Computed values

amorphous SiO2 with 4.1 OH/nm², band of the symmetric Si-Cl stretch of Cl bonded to Si (one mode per cell) at the reacting site after the step O-H* + Si2Cl6 → O-Si(SiCl3)Cl2* + HCl (SiCl3 = trichlorosilyl), in-plane cell area of 1.5 nm²
functional: r²SCAN+rVV10
remark: one small patch, and a learned potential made the glass; the product may have lower forms
average length of the bonds undergoing the stretching vibration: 2.039 Å
longitudinal Cartesian force constant between the bonded atoms: 15.4 eV/Å²

H-passivated Si(100)-2×1 surface made up of H–Si–Si–H dimers, band of the symmetric C-H stretch of CH3 bonded to N (one mode per cell) at the reacting site after the step Si-H* + Hf(NEtMe)4 → Si-NEtMe* + HfH(NEtMe)3, in-plane cell area of 1.2 nm²
functional: GGA-PBEsol
remark: the product may have lower forms
average length of the bonds undergoing the stretching vibration: 1.110 Å